With MS0, we obtain for Ta₄Mo₅ in I4/mmm (remark: doubtful: it includes the strain energy of another functional's geometry) an E_f of -0.1 eV per atom.

With PBEsol, we obtain for MgTl2SiTe4 in I-42m an E_f of -0.4 eV per atom.

Calculations on a sheet of Sn2SSe3 in Cm (1 layer) with r²SCAN+D3(BJ) yield an E_f of -0.4 eV per atom.

Calculations on Cd₃ZnS₃Te in R3m with PET-MAD-S 1.6 (machine-learned potential) yield an E_f of -0.8 eV per atom.

With r²SCAN+SOC, we obtain for Mg₄Sn₃ in Immm (remark: doubtful: it includes the strain energy of another functional's geometry) an E_f of -0.1 eV per atom.

With SevenNet-0 (machine-learned potential), we obtain for LaBiO₄ in I4₁/a an E_f of -2.0 eV per atom.

Calculations on MoNi₂Si₃ in R3m with PBEsol yield an E_f of -0.3 eV per atom.

Calculations on Fe₅Co₂Pt₂Ni in P4mm with r²SCAN+rVV10 (remark: doubtful: it includes the strain energy of another functional's geometry) yield an E_f of -0.2 eV per atom.

Calculations on cadmium metagermanate (CdGeO₃) in R3̄c with LDA (remark: doubtful: it includes the strain energy of another functional's geometry) yield an E_f of -1.8 eV per atom.

With optB88-vdW, we obtain for Cu₃Al₂InSe₆ in C2 an E_f of -0.5 eV per atom.

Calculations on MnFe7B8 in Cm with r2SCAN (remark: doubtful: it includes the strain energy of another functional's geometry) yield an E_f of -0.3 eV per atom.

Calculations on V₂FeS₄ in Pm with PBEsol yield an E_f of -0.9 eV per atom.

Calculations on CuBi₃O₆ in P2/m with PBEsol yield an E_f of -1.1 eV per atom.

Calculations on HfTiAu2 in C2/m with PBEsol yield an E_f of -0.5 eV per atom.

Calculations on ZrV₂Ga₄ in I4/mmm with r2SCAN yield an E_f of -0.5 eV per atom.

Calculations on BeZnS₂ in I4̄2d with MS0 (remark: doubtful: it includes the strain energy of another functional's geometry) yield an E_f of -1.0 eV per atom.

With r2SCAN, we obtain for La5Ga2 in Ibam an E_f of -0.4 eV per atom.

With BEEF-vdW, we obtain for Sc₇Ge₂Te₂ in Imm2 (remark: doubtful: it includes the strain energy of another functional's geometry) an E_f of -0.8 eV per atom.

Calculations on Sr2MgAg in P4/mmm with r2SCAN yield an E_f of -0.1 eV per atom.

Calculations on AlGaGe₂O₇ in Cc with WC (remark: doubtful: it includes the strain energy of another functional's geometry) yield an E_f of -2.0 eV per atom.

Calculations on HfNbV₂C₄ in R3m with rev-vdW-DF2 (remark: doubtful: it includes the strain energy of another functional's geometry) yield an E_f of -0.7 eV per atom.

Calculations on Cu₄ZnCdPb₂Te₈ in Amm2 with PET-OMat-S (machine-learned potential) yield an E_f of -0.2 eV per atom.

With MACE-MPA-0 (machine-learned potential), we obtain for RbNaCdO₂ in C2/c an E_f of -1.3 eV per atom.

With r2SCAN, we obtain for TiTaIr₂ in P4/mmm an E_f of -0.8 eV per atom.

Calculations on W₂ReMoSn₂ in Cmcm with PBEsol yield an E_f of 0.0 eV per atom.

Calculations on InSbTe₃ in P2/m with LDA (remark: doubtful: it includes the strain energy of another functional's geometry) yield an E_f of -0.2 eV per atom.

Calculations on Ti₅PtZn₂ in I4/mmm with HSE06 (remark: doubtful: it includes the strain energy of another functional's geometry) yield an E_f of -0.3 eV per atom.

Calculations on VRuO₃ in P1̄ with PBEsol yield an E_f of -1.6 eV per atom.

Calculations on Ba3CaMg2 in P4/mmm with r²SCAN+SOC yield an E_f of 0.0 eV per atom.

Calculations on Sb₂SSe₂ in R3m with rVV10 yield an E_f of -0.3 eV per atom.

Calculations on Ag₄Pd₂InSb in Immm with optB86b-vdW (remark: doubtful: it includes the strain energy of another functional's geometry) yield an E_f of -0.1 eV per atom.

Calculations on MnVSn₂Se₈ in P1̄ with BEEF-vdW (remark: not the ground state; doubtful: it relaxed to a cell whose proportions differ from the given one's by over 8%) yield an E_f of -0.4 eV per atom.